Crystal, Space group, System, Theory, Remark, Result
CoIrSc2, Fm-3m, -, PBEsol+SOC, -, "density of states within about 0.2 eV of the Fermi level 0.353 states/eV per atom; largest spin moment on one atom 0.496 μB; largest orbital moment on one atom, in size 0.015 μB"
Y25Sb5Se19Cl, C2, -, HSE06, -, density of states within about 0.4 eV of the Fermi level 0.429 states/eV per atom
(001) Al4Cr surface, I4/m, 10.3 Å film, r²SCAN+SOC, -, "density of states within about 0.2 eV of the Fermi level 0.496 states/eV per atom; largest spin moment on one atom 3.660 μB; largest orbital moment on one atom, in size 0.013 μB"
PtTeCl2, -, sheet, r²SCAN, -, electron affinity 5.35 eV
Ge4Ni4Pt3, P3m1, "platinum-site iron (Fe_Pt) (14-fold site), 1 in 9", r²SCAN+rVV10, doubtful, net spin moment of the cell 2.1 μB
IrRh4, -, "(110) film, about 8 Å thick ({210} on the underlying cubic axes), with Co for the outermost Rh", r²SCAN, -, work function 4.50 eV
ordered Ta0.5Nb0.5P, Pc, "neutral niobium interstitial (Nb_i), 32-atom cell", r²SCAN, doubtful: a label or description may not fit the structure that was computed, largest shift of a host atom 2.262 Å
(001) GeNiTa surface, Pnma, 3.6 Å film, HSE06, -, computed band gap 0.00 eV
C3MoNbW, Pm, -, SevenNet-l3i5 (machine-learned potential), -, volume 10.7 Å³/atom
LaN2Rh2Sr, P-4m2, "neutral strontium vacancy defect (Vac_Sr), 24-atom cell, from the pure elements", r²SCAN, doubtful, formation energy 4.11 eV
AuI, C2/m, "2D slab, 2 layers", sX-LDA, -, electron affinity 3.50 eV
La2NaO6Ta, R3, "oxygen-site fluorine (F_O) (site 1 of 2), 1 in 24", SevenNet-0 (machine-learned potential), -, substitution energy -0.08 eV
La2GaAl2Ge, P-6m2, -, PBEsol, -, volume 23.3 Å³/atom
Al8Ca3La, R3m, "neutral aluminum vacancy defect (Vac_Al) (site 2 of 4), 48-atom cell", vdW-DF-cx, -, density of states within about 0.4 eV of the Fermi level 0.535 states/eV per atom
(010) F5Rb2Ti surface, Immm, 6.3 Å film, HSEsol, -, computed band gap 1.68 eV
V2AgO6, P-1, "(100) surface, 10.4 Å film", r²SCAN, doubtful, electron affinity 6.63 eV
(10-10) CuMgSb surface, P63mc, 7.5 Å film, r²SCAN, -, work function 4.20 eV
CaPbSr, Pnma, -, HSE06, -, computed widest gap near the Fermi level 0.644 eV; computed gap between filled and empty levels 0.644 eV
LaMn2O7Sr2, I4mm, "neutral oxygen vacancy defect (Vac_O) (site 2 of 5), 48-atom cell, from the pure elements", WC, doubtful: it includes the strain energy of another functional's geometry, formation energy 3.61 eV
Ga4Ir3Pt, P4/mmm, -, HISS, -, density of states within about 0.2 eV of the Fermi level 0.153 states/eV per atom
(110) Co2NiRb2S4 surface, Fmmm, 7.3 Å film, HSE06, -, computed band gap 1.14 eV
Cd2CsKP2, C2/m, -, PBEsol, -, hole mass (harmonic mean over directions) 0.083 m_e
MgPtSn, F-43m, "neutral Pt-on-Sn antisite, 24-atom cell, from the pure elements", PET-OMat-S (machine-learned potential), -, formation energy 1.11 eV
Au3Zn13, Amm2, "neutral zinc-on-gold antisite (Zn_Au) (next to 1 Au and 11 Zn), 32-atom cell", r²SCAN, -, density of states within about 0.4 eV of the Fermi level 0.280 states/eV per atom
(010) BiLaO2Se surface, P21/m, 6.1 Å film, r²SCAN+D4, -, computed band gap 2.42 eV
Sc6PtTe2, P31m, "neutral Pt-on-Te antisite, 27-atom cell", r²SCAN, -, mean outward shift of the defect site's first shell of neighbours -0.109 Å; largest shift of a host atom 0.190 Å
BaGaPtSn2, I4mm, -, PBEsol, -, density of states within about 0.4 eV of the Fermi level 0.370 states/eV per atom; shear modulus (Hill average) 34.89 GPa; Young's modulus (Hill average) 89.77 GPa; elastic constant C11 117.8 GPa; elastic constant C12 34.17 GPa; elastic constant C13 53.46 GPa
AsBiLa2, R-3m, -, r²SCAN+SOC, doubtful: it includes the strain energy of another functional's geometry, formation energy -1.55 eV/atom
Cd2Zn3STe4, R3m, -, r²SCAN, -, hole mass (harmonic mean over directions) 0.254 m_e
Ta3WIr4, Pmmm, -, r²SCAN+D3(BJ), -, density of states within about 0.4 eV of the Fermi level 0.591 states/eV per atom
Ti8CO4, P-4m2, -, PBEsol, -, density of states within about 0.4 eV of the Fermi level 0.647 states/eV per atom
Ta3Sn, Pm-3n, "Co substituting for Sn, 25% Co", r²SCAN, -, lattice constant a 5.239 Å; mean distance from the doped site to its 12 nearest neighbours 2.870 Å; change in volume per atom -3.146 %